Simulation summary

crystal  functional  remark  ΔEr (each adsorbed species calculated separately) [eV]
the reaction CH3CH(CH3)NCCH2* → CH3C(CH3)NCCH2* + H* on Ni/Si-terminated NiSi(111)  r2SCAN+rVV10//rev-vdW-DF2  not checked against measurements  -0.09
*(CH3)3CNH → *(CH3)3CN + *H over Mo(110)  r2SCAN+rVV10//rev-vdW-DF2  not checked against measurements  -1.22